According to DFT (r2SCAN), the neutral point defect V<sub>Zr</sub> (site 2 of 2) in Zr<sub>2</sub>Ti<sub>3</sub>NbN<sub>6</sub> in Pmm2, #25 (48-atom host supercell) has a D(E) averaged from about 0.4 eV below to about 0.4 eV above E<sub>F</sub> of 0.389 states/eV per atom.